Calculated properties

At the r²SCAN level, monoclinic SrK2P2O6 (C2/m) shows a quadrupole coupling size (Sr) of 13.8 MHz, a highest NQR line (Sr) of 2.30 MHz, a field gradient Vzz (P) of -0.72 ×10²¹ V/m² and a field gradient's asymmetry (P) of 0.36. According to r²SCAN, tetragonal Al2Pd (I4/mmm) has a quadrupole coupling size (Al) of 5.74 MHz and a highest NQR line (Al) of 1.72 MHz. According to r²SCAN, VPd5Cu2 (Pbam) has a quadrupole coupling size (Cu) of 7.83 MHz and a highest NQR line (Cu) of 3.92 MHz. According to r²SCAN, beta-YbBO3 has a quadrupole coupling size (O) of 3.30 MHz and a highest NQR line (O) of 0.876 MHz. At the r2SCAN+rVV10 level, monoclinic ZnBiCsSe3 (P21/m) shows a quadrupole coupling size (Bi) of 72.5 MHz, a highest NQR line (Bi) of 12.0 MHz, a field gradient Vzz (Zn) of -2.13 ×10²¹ V/m², a field gradient's asymmetry (Zn) of 0.58, a quadrupole coupling size (Zn) of 6.27 MHz and a highest NQR line (Zn) of 1.78 MHz. According to r²SCAN, rhombohedral Ga2Co3Ti2 (R-3m) has a quadrupole coupling size (Ga) of 22.1 MHz and a highest NQR line (Ga) of 11.0 MHz. According to r2SCAN+rVV10, NaLaCdCl6 (P-31c) has a quadrupole coupling size (La) of 24.4 MHz, a highest NQR line (La) of 5.23 MHz, a field gradient Vzz (Cd) of 0.31 ×10²¹ V/m², a field gradient's asymmetry (Cd) of 0.00, a field gradient Vzz (Cl) of 5.92 ×10²¹ V/m² and a field gradient's asymmetry (Cl) of 0.99. According to r²SCAN, rhombohedral In3Na3GeO8 (R-3m) has a quadrupole coupling size (In) of 177 MHz, a highest NQR line (In) of 29.4 MHz, a field gradient Vzz (Ge) of 2.24 ×10²¹ V/m², a field gradient's asymmetry (Ge) of 0.00, a quadrupole coupling size (Ge) of 10.6 MHz and a highest NQR line (Ge) of 1.77 MHz. According to r²SCAN, orthorhombic TaGaO4 (Cmmm) has a quadrupole coupling size (Ta) of 1440 MHz and a highest NQR line (Ta) of 286 MHz. According to r2SCAN+U, rhombohedral PuCaCl6 (R-3) has a quadrupole coupling size (Cl) of 13.6 MHz and a highest NQR line (Cl) of 6.89 MHz. At the r²SCAN level, rhombohedral YCaAsS (R3m) shows a quadrupole coupling size (S) of 2.18 MHz and a highest NQR line (S) of 1.09 MHz. According to r²SCAN, rhombohedral PtNi2La (R-3m) has a quadrupole coupling size (Ni) of 19.2 MHz and a highest NQR line (Ni) of 9.60 MHz.